Computed values

formula & case & method & remark & result \\
\hline
Bi on Mo's site in amorphous MoN & mean over sites & RPBE on r2SCAN geometries & not checked against measurements; a learned potential made the glass; only 2 sites gave a value; sites were chosen for an easy hop of the host's atom & solute–vacancy binding energy for an adjacent Mo vacancy (positive = attraction) 1.74 eV; hopping barrier to a neighbouring vacant Mo site 0.49 eV \\
Sb at an Mo site in a-MoN & averaged over sites & RPBE on r2SCAN geometries & not checked against measurements; a learned potential made the glass; some hops differ from the host atom's; only 1 site gave a value; sites were chosen for an easy hop of the host's atom & solute–vacancy binding energy for an adjacent Mo vacancy (positive = attraction) 1.36 eV; vacancy-hop activation energy relative to Mo self-diffusion (migration barrier difference minus binding energy) -2.19 eV \\